Calculated properties

- Si(100)-(2×1), with one OH and one H on each dimer, and every OH on the same side of the row, band of the rock of CH3 bonded to C (mixed with the C-C stretch of CH3 bonded to C; N-C stretch of CH2 bonded to C and N; the 2nd highest in wavenumber of 3 such; one mode per cell) at the reacting site after the step O-H* + Hf(NEtMe)4 → O-Hf(NEtMe)3* + HNEtMe, 1.2 nm² cell: DFT (PBEsol) (remark: the product may have lower forms) ω_harm 878 cm-1
- CuAu-type InGaAs2, complex formed by interstitial H and a Zn-on-Ga substitution, In and Ga in alternate (001) planes (the real alloy is mostly random), charge 0, Cs symmetry, local vibrational mode: the 3rd highest of 3, a bend or wag of H across its bond to As: RPBE at r2SCAN's lattice harmonic wavenumber for a supercell of 64 lattice sites with single-k-point sampling 406 cm-1
- NH2/NH-terminated β-Si3N4(0001) (6.0 NH2 nm⁻², 6.0 NH nm⁻²), band of the antisymmetric Si-N stretch of NH2 bonded to two Si (one mode per cell) at the reacting site after the step N-H* + MoCl5 → N-MoCl4* + HCl, computational cell 1.5 nm² in area: r2SCAN+rVV10 (remark: such values missed their lab check in r2SCAN+rVV10; other bonds also changed, which the equation doesn't show; the product may have lower forms; less sure, as it couples to atoms that were held) ω_harm 713 cm-1, harmonic frequency with H replaced by D 664 cm-1
- CaF2 in Fm-3m, O on F's site next to interstitial F, charge 0, C3v symmetry, local vibrational mode: the only one found about its light atoms, mainly a stretch of F-O: PBEsol at r2SCAN's lattice (remark: the ground state's spin is unsure; the defect has a further local mode, which wasn't calculated) harmonic vibrational wavenumber 887 cm-1
- clean W(110), band of the Mo-Cl stretch of Cl bonded to Mo (one mode per cell) at the reacting site after the step MoO2Cl2 → MoO2Cl* + Cl*, computational cell 1.1 nm² in area: rev-vdW-DF2 (remark: such values missed their lab check in r2SCAN+rVV10; the product may have lower forms) ω_harm 368 cm-1
- amorphous InGaZnO4 with 6.9 OH per nm², loss peak (mostly the bend of OH bonded to Hf and In) in the infrared difference spectrum (after less before, reacting groups only, field normal to the surface, 20 cm-1 line width) of the step O-H* + O-HfCl3* → (O)2HfCl2* + HCl (earlier: HfCl4 binds at O-H and loses Cl as HCl), 1.2 nm² cell: r2SCAN+rVV10 (remark: such values missed their lab check in r2SCAN+rVV10; one small patch, and a learned potential made the glass; the product may have lower forms) ω_harm 1147 cm-1
- cubic Y2O3, complex formed by a Ge-on-Y substitution and an Al-on-Y substitution, charge -1, C1 symmetry, local vibrational mode: the highest of 3 found about its light atoms, mainly a stretch of O-Al: r2SCAN meta-GGA (remark: its lab check passed, but had no case like this) harmonic vibrational wavenumber 678 cm-1, harmonic LVM frequency with one ¹⁶O located 1.80 Å from the defect Al replaced by ¹⁸O 664 cm-1
- OH-functionalized 4H-SiC(0001) with one group per top-layer Si atom, band of the antisymmetric C-H stretch of CH3 bonded to N (the lower in wavenumber of 2 such; 7 modes per cell) at the reacting site after the step O-H* + Hf(NMe2)4 → O-Hf(NMe2)3* + HNMe2, computational cell 1.0 nm² in area: rev-vdW-DF2 (remark: an idealized termination; the product may have lower forms) intensity-weighted centroid of the harmonic frequencies 2890 cm-1
- hydroxylated monoclinic HfO2(-111), with 2.3 terminal OH and 2.3 bridging OH per nm², band of the Ti-Cl stretch of Cl bonded to Ti (mixed with the antisymmetric Hf-O stretch of O bonded to three Hf and Ti; antisymmetric Hf-O stretch of OH bonded to two Hf; one mode per cell) at the reacting site after the step O-H* + TiCl4 → O-TiCl3* + HCl, 1.3 nm² cell: rev-vdW-DF2 (remark: such values missed their lab check in r2SCAN+rVV10; the product may have lower forms; less sure, as it couples to atoms that were held) ω_harm 425 cm-1
- clean Ir(111), band of the bend of CH bonded to two C and Ru (mixed with the C-C stretch of CH bonded to two C and Ru; the 3rd highest in wavenumber of 5 such; 5 modes per cell) at the reacting site after the step Ru(EtCp)2 → C14H17Ru* + H* (Ru(EtCp)2 dissociates at a C-H bond of an ethyl's CH3), computational cell 1.0 nm² in area: DFT (PBEsol) (remark: such values missed their lab check in r2SCAN+rVV10; the product may have lower forms) intensity-weighted centroid of the harmonic frequencies 1027 cm-1
- GaAs, complex formed by a N-on-As substitution and Ga on the As site, charge -1, Cs symmetry, local vibrational mode: the 3rd highest of 3: PBEsol at r2SCAN's lattice (remark: the cell may be too small) harmonic wavenumber for a supercell of 64 lattice sites with single-k-point sampling 422 cm-1
- GaN, complex formed by a P-on-N substitution and a Fe-on-Ga substitution, charge -1, Cs symmetry, local vibrational mode: the 2nd highest of 3, in a phonon gap: PBEsol at r2SCAN's lattice (remark: its lab check passed, but had no case like this) harmonic vibrational wavenumber 444 cm-1
- clean Mo(110), band of the antisymmetric Mo-N stretch of N bonded to C and three Mo (the lower in wavenumber of 2 such; one mode per cell) at the reacting site after the step NMe2* → NMe* + CH3* (earlier: NMe2 is adsorbed alone), computational cell 1.1 nm² in area: r2SCAN+rVV10 (remark: such values missed their lab check in r2SCAN+rVV10; the product may have lower forms) ω_harm 346 cm-1, harmonic frequency with H replaced by D 336 cm-1
- α-cristobalite SiO2(101) with 4.9 single silanols per nm², band of the O-H stretch of weakly hydrogen-bonded OH bonded to Si (one mode per cell) at the reacting site before the step Hf-O-H* + ZnEt2 → Hf-O-ZnEt* + C2H6 (earlier: HfCl4 binds at O-H and loses Cl as HCl, then H2O replaces the grafted group's Cl with OH, releasing HCl (three times)), 1.6 nm² cell: DFT (PBEsol) (remark: such values missed their lab check in r2SCAN+rVV10) ω_harm 3617 cm-1
- 2H-WSe2, N-on-Se substitution, 2H polytype, at the measured lattice, charge 0, C3v symmetry, local vibrational mode: the 3rd highest of 3, mostly of atoms other than the defect's N, in a phonon gap: r2SCAN meta-GGA (remark: its lab check passed, but had no case like this) harmonic vibrational wavenumber 162 cm-1
- zinc-blende SiGe in F-43m, complex formed by interstitial O and a P-on-Ge substitution, an ordered alloy, charge -1, C2v symmetry, local vibrational mode: the 3rd highest of 8: r2SCAN meta-GGA harmonic vibrational wavenumber 460 cm-1, harmonic wavenumber for a supercell of 64 lattice sites with single-k-point sampling 465 cm-1
- InP, complex formed by interstitial H and a Si-on-In substitution, charge 0, C3v symmetry, local vibrational mode: the 4th highest of 7, mostly of atoms other than the defect's H and Si: r2SCAN meta-GGA (remark: may lie within the host's longitudinal optical band) harmonic vibrational wavenumber 350 cm-1, harmonic vibrational frequency with silicon-30 substituted for the defect's silicon-28 atom 350 cm-1
- clean Ru(0001), band of the symmetric N-H stretch of NH2 bonded to two Ru (2 modes per cell) at the reacting site after the step N2H4 → NH2* + NH2* (N2H4 dissociates at its N-N bond), computational cell 1.0 nm² in area: DFT (PBEsol) (remark: such values missed their lab check in r2SCAN+rVV10; the product may have lower forms) intensity-weighted centroid of the harmonic frequencies 3315 cm-1
- zinc-blende ZnS(110) with 1 ML of H2S (one per surface Zn), one-third dissociated into SH and H, band of the S-H stretch of hydrogen-bonded SH2 bonded to Zn (the higher in wavenumber of 2 such; one mode per cell) at the reacting site after the step S-H* + SiMe3(NMe2) → S-SiMe3* + HNMe2, computational cell 1.2 nm² in area: r2SCAN+rVV10 (remark: the product may have lower forms) ω_harm 2072 cm-1, harmonic frequency with H replaced by D 1492 cm-1
- bixbyite In2O3 in Ia-3, complex formed by a vacant In site and a N-on-O substitution, charge 0, C1 symmetry, local vibrational mode: the 2nd highest of 2, in a phonon gap: RPBE at r2SCAN's lattice (remark: its lab check passed, but had no case like this; may lie within the host's longitudinal optical band) harmonic vibrational wavenumber 267 cm-1
- hydroxyl-terminated α-Al2O3(0001) (15.3 μ-OH/nm²), band of the O-H stretch of hydrogen-bonded OH bonded to two Al and Ru (the lower in wavenumber of 2 such; one mode per cell) at the reacting site after the step O-H* + Ru(EtCp)2 → O-Ru(EtCp)* + EtCpH, computational cell 1.4 nm² in area: DFT (PBEsol) (remark: such values missed their lab check in r2SCAN+rVV10; the product may have lower forms) ω_harm 3316 cm-1
- Ge, complex formed by substitutional S and substitutional As, at the measured lattice, charge +1, C3v symmetry, local vibrational mode: the only one, 2-fold degenerate: HSE06 hybrid DFT harmonic wavenumber for a supercell of 64 lattice sites with single-k-point sampling 314 cm-1
- ZnO, complex formed by a S-on-O substitution and a Na-on-Zn substitution, charge +1, C1 symmetry, further mode above the host's phonon bands: the 3rd highest of 3, largest on an O with 3 Zn and 1 Na as neighbours: r2SCAN meta-GGA harmonic vibrational wavenumber 602 cm-1
- hexagonal La2O3, complex formed by interstitial H and an Al-on-La substitution, charge -1, Cs symmetry, local vibrational mode: the 2nd highest of 7: PBEsol at r2SCAN's lattice harmonic wavenumber for a supercell of 70 lattice sites with single-k-point sampling 876 cm-1